Computed values

Q: What does DFT-HSE06 give for orthorhombic PbCdSn2Te3Se [Pmmm, #47] (remark: doubtful: it includes the strain energy of another functional's geometry)?
A: The enthalpy of mixing ΔH_mix from the Pmmm end members PbCdSn2Se4 and PbCdSn2Te4 is 12.90 meV/atom.